Simulation summary

Compound, Space group, experiment, Functional, Result
KCuZrTe3, P21/m, -, r²SCAN, "a-axis lattice thermal conductivity at 300 K (r2SCAN, phonon BTE) 0.38 W/m-K; r2SCAN lattice thermal conductivity κ_L in the b direction at 300 K from the phonon Boltzmann equation 1.32 W/m-K; r2SCAN BTE lattice thermal conductivity along c at 300 K 0.55 W/m-K; r2SCAN BTE mean free path Λ_50 at 50% thermal conductivity accumulation at 300 K 6.9 nm; isotope-pure κ_ph at T = 300 K, averaged over directions (BTE, r2SCAN) 0.79 W/m-K; 4-phonon to total scattering rate ratio for heat-carrying modes (phonon BTE, r2SCAN, 300 K) 26.9 %"
rhombohedral Ca₃UO₆, #148, "Ca3UO6 (phase not stated): formation enthalpy = -3305.4 kJ/mol (298.15 K, solution calorimetry)", HSE06, formation energy from the elements -3.3 eV per atom
orthorhombic ScTe₂, #71, -, "Meep, on r²SCAN+rVV10", WGP extinction ratio at 248 nm 22.4 dB; transmittance of the wire-grid polariser at a wavelength of 248 nm 45 %
triclinic AgI₄, #1, -, r²SCAN+rVV10, atomic volume 39 Å³/atom